Simulation summary

compound & symmetry & system & functional & remark & result \\
\hline
WC-type HfS(11-20) & P-6m2 & film thickness 10.1 Å & MACE-MPA-0 (machine-learned potential) & - & surface energy per unit area 1.23 J/m2 \\
NaSrVF$_{6}$ & P312 & neutral Sr$_{i}$ defect, 27-atom cell, μ$_{i}$ = μ$_{i}$(pure element) & r2SCAN & - & E$_{form}$ -2.03 eV \\
Ga$_{5}$As$_{4}$Sb(100) & I-4 & film thickness 13.6 Å & r²SCAN+D3(BJ)-ATM & - & ionization potential 4.83 eV \\
Ca$_{3}$Pd$_{4}$Sn$_{2}$(010) & C2/m & film thickness 9.0 Å & r²SCAN+SOC & - & E$_{vac}$ − E$_{F}$ 3.92 eV \\
HgMnF$_{6}$ & R-3 & neutral V$_{F}$ defect, 32 atoms per supercell & r²SCAN+rVV10 & - & total spin moment per cell 13 Bohr magnetons; highest spin magnetic moment among all atomic sites 3.317 Bohr magnetons \\
BaIrRhO$_{6}$ & P312 & neutral Rh$_{i}$ defect, 27 atoms per supercell & r2SCAN & - & max. displacement of host atoms 0.340 angstrom \\
Nb₂WCN₂ (112̄0) & #187 & slab thickness = 5.9 Å & HSE06 & - & E$_{vac}$ − E$_{F}$ 4.29 eV \\
Li$_{8}$ZnCdN$_{4}$ & P2/m & - & DD-r²SCANH & - & computed bandgap energy 2.01 eV \\
monoclinic Ba$_{2}$BiTaO$_{6}$ & - & H$_{O}$ defect (4-fold site), on 1 of 18 sublattice sites & r²SCAN+D3(BJ) & - & total spin moment per cell 1 Bohr magnetons; highest spin magnetic moment among all atomic sites 0.178 Bohr magnetons \\
MoRu2Ni & P4/mmm & neutral Ni vacancy, 32-atom cell, from the pure elements & HSE06 & doubtful: it includes the strain energy of another functional's geometry & E$_{form}$ 3.17 eV \\
Mn2CoPd8 & C2/m & - & MACE-MPA-0 (machine-learned potential) & - & elastic-constant Debye temperature T$_{D}$ 308.9 K \\
CaBiTeSeBr & C2/m & - & r2SCAN & - & ΔE$_{f}$ -1.28 eV/atom \\
Zr$_{3}$TaSe$_{8}$ & C2/m & ultrathin sheet, 1 layer thick & r²SCAN+D3(BJ)-ATM & - & ΔE$_{f}$ -1.32 eV/atom \\
Mg$_{3}$Y$_{3}$Au$_{2}$Ga(10-10) & P-62m & film thickness 13.1 Å & PBEsol & - & surface energy per unit area 1.34 J/m2 \\
Ni5SbGe2S8 & P-42m & middle pair & HSEsol & - & DOS within ~0.4 eV of E$_{F}$ 0.506 states/eV per atom \\
IrPd5 & P-6m2 & Pt substituting for Pd (site 2 of 3), 1 in 45 & r2SCAN & - & a-axis lattice constant 2.743 angstrom; lattice constant c 13.65 angstrom; avg. dopant–NN distance (12 neighbors) 2.769 angstrom; relative change in volume per atom 0.030 % \\